ferroelectric lithium niobate
functional: CHGNet 0.3.0 (machine-learned potential)
B0: 92 GPa
expt.: bulk modulus = 112 GPa

BaSr3S4 in Pm-3m, No. 221
functional: PET-OMAD-S (machine-learned potential)
B0: 49 GPa

B6AsP2Sb3 in P31m
functional: SevenNet-l3i5 (machine-learned potential)
B0: 140 GPa

quartz-type germanium dioxide
functional: r2SCAN
B0: 41 GPa
expt.: bulk modulus = 39.1 GPa (α-quartz)